Q: What does TASK give for a Si DB with three O nearest neighbours near the Si(001)/SiO2 interface (model #4) (3.3 Å into the amorphous SiO2 from interface 1) (remark: one site in one model; shallow levels aren't counted; its depth differs with its charge)?
A: The stable charge with the Fermi level at the VBM of Si is 1 e and the stable charge with the Fermi level at the CBM of Si is 0.00 e.

Task: estimate the TASK result for interstitial hydrogen near the interface between Si3N4 and Si(001) (0.5 Å into the Si from interface 1, bonded to 1 N at charge +1, bonded to 1 Si at charge -1) (remark: one site in one model; shallow levels aren't counted; its depth differs with its charge).
Answer: stable charge with the Fermi level at the VBM of Si 1 e and stable charge with the Fermi level at the CBM of Si -1 e

Task: estimate the HISS result for a Si dangling-bond defect with one Si–O and two Si–Si back bonds near the interface of the HfO2/nitrided SiO2 bilayer on (001)-oriented Si (0.4 Å into the Si from interface 1, the upper (001) face of Si against SiO2) (remark: one site in one model; shallow levels aren't counted).
Answer: stable charge with the Fermi level at the VBM of Si 1 e and stable charge with the Fermi level at the CBM of Si 0.00 e